Calculations on a (001)-oriented orthorhombic Ni4Al surface (Imma, No. 74) (5.9 Å slab) with EAM (force field) yield a specific surface energy of 1.80 J/m2.
Calculations on a (100)-oriented tetragonal TaWAu surface (P4/nmm, No. 129) (4.9 Å slab) with DFT (r2SCAN) yield a specific surface energy of 2.72 J/m2.